Task: estimate the PET-MAD-S 1.6 (machine-learned potential) result for Nb6Mo5W [Imm2].
Answer: transverse acoustic velocity v_T in polycrystalline form 2.243 km s⁻¹ and θ_D from elastic constants 293.0 K

Task: estimate the DFT-LDA result for BrCl [Cmcm, No. 63].
Answer: atomic volume 25.6 Å³ per atom

Q: What does GGA-PBEsol give for Sr4PBiO [I4mm, No. 107]?
A: The single-crystal elastic constant C33 is 78.07 GPa, the single-crystal elastic constant C44 is 25.31 GPa, the Poisson's ratio (Voigt–Reuss–Hill average) is 0.235, the longitudinal sound speed in the polycrystalline material is 4.040 km s⁻¹, the transverse acoustic velocity v_T in polycrystalline form is 2.377 km s⁻¹ and the θ_D from elastic constants is 256.6 K.

Q: What does Stillinger-Weber (force field) give for Cd3STe2 [Imm2, No. 44] ((001) biaxial strain, ε = -1%)?
A: The E_strain is 1.367 meV atom⁻¹ and the ⟨σ_∥⟩ (tension positive) is -0.713 GPa.

Task: estimate the PET-OMat-S (machine-learned potential) result for LiAg2Si [Fm-3m, No. 225].
Answer: lowest zone-centre optic mode frequency (negative when imaginary) 93.79 cm-1

Q: What does optB88-vdW give for Zn4OTe3 [P-43m] (+3% biaxial strain in the (001) plane)?
A: The atomic volume is 24.9 Å³ per atom.

Task: estimate the HSE result for YPd2Al [P63/mmc, No. 194] (at 9 GPa).
Answer: density of states within about 0.2 eV of the Fermi energy 0.445 states/eV per atom

Task: estimate the r²SCAN result for In6GaAs3Sb4 [Cm, No. 8] (at 2 GPa).
Answer: computed bandgap energy 0.00 eV

Task: estimate the MACE-MPA-0 (machine-learned potential) result for Y2Cu3Ga [Cm, No. 8].
Answer: Hill shear modulus 27.42 GPa, Hill-averaged Young's modulus 73.23 GPa, Poisson's ratio (Voigt–Reuss–Hill average) 0.335, longitudinal sound speed in the polycrystalline material 4.131 km s⁻¹, transverse acoustic velocity v_T in polycrystalline form 2.056 km s⁻¹ and θ_D from elastic constants 258.8 K

Q: What does WC give for ordered CaS0.5Se0.5 [R3m, No. 160]?
A: The atomic volume is 24.3 Å³ per atom.

Q: What does SevenNet-l3i5 (machine-learned potential) give for YInSe2 [R3m, No. 160] (remark: without LO-TO splitting)?
A: The highest-frequency Γ mode without LO–TO splitting is 158 cm-1.

Q: What does r²SCAN+rVV10 give for Fr2Au2SeS [Amm2]?
A: The atomic volume is 35.3 Å³ per atom.

Q: What does rev-vdW-DF2 give for h-BN (strained +1.5% in shear between [1-100] and [0001]) (remark: doubtful: the cell isn't fully relaxed)?
A: The lowest zone-centre optic mode frequency (negative when imaginary) is 79.95 cm-1.

Q: What does GGA-PBEsol give for ScCu4Ga [Cmmm, No. 65]?
A: The density of states within about 0.2 eV of the Fermi energy is 0.519 states/eV per atom, the Hill shear modulus is 58.98 GPa, the Hill-averaged Young's modulus is 153.9 GPa, the unscreened plasma energy averaged over polarisation directions is 5.842 eV, the (ρλ)_avg over directions is 9.150 10⁻¹⁶ Ω m² and the Poisson's ratio (Voigt–Reuss–Hill average) is 0.305.

Q: What does r²SCAN give for SrIrGe2 [R-3m, No. 166] (in the SrNiGe2 lattice)?
A: The in-plane ρ_0 × λ (⊥ c) is 11.65 10⁻¹⁶ Ω m² and the ρ × λ parallel to the c axis is 65.65 10⁻¹⁶ Ω m².

Q: What does PET-MAD-S 1.6 (machine-learned potential) give for YCu3Ge [P4mm, No. 99]?
A: The heat of formation is -0.35 eV/atom.

Task: estimate the HSE result for FrK2F3 [P-3m1, No. 164].
Answer: computed smallest direct gap 7.159 eV, Hill shear modulus 14.27 GPa, Hill-averaged Young's modulus 36.35 GPa, single-crystal elastic constant C11 45.44 GPa, single-crystal elastic constant C12 17.21 GPa and single-crystal elastic constant C13 18.54 GPa

Task: estimate the SCAN0 result for ordered Sn0.75Ge0.25O [R3, No. 146].
Answer: computed bandgap energy 3.50 eV

Task: estimate the HSE result for Gd3Sc3TeO12 [R3, No. 146].
Answer: computed bandgap energy 5.08 eV

Q: What does HSE give for Cu2HgSnSe2Te2 [Fmm2, No. 42] (uniaxial [010] strain of -0.5%) (remark: doubtful)?
A: The computed smallest direct gap is 0.236 eV.

Q: What does PET-MAD-S 1.6 (machine-learned potential) give for ordered Cd0.75Hg0.25Se0.25S0.5Te0.25 [Cm, No. 8]?
A: The heat of formation is -0.61 eV/atom.

Q: What does r²SCAN give for FeAlF5 [Immm, No. 71]?
A: The largest atomic spin magnetic moment is 3.532 Bohr magnetons.

Q: What does GGA-PBEsol give for Ga2STe2 [Imm2] (at 2 GPa) (remark: without LO-TO splitting)?
A: The highest-frequency Γ mode without LO–TO splitting is 366 cm-1.

Q: What does PET-OMAD-S (machine-learned potential) give for ZnIn3AsS4 [P1, No. 1] (remark: without LO-TO splitting)?
A: The highest-frequency Γ mode without LO–TO splitting is 314 cm-1.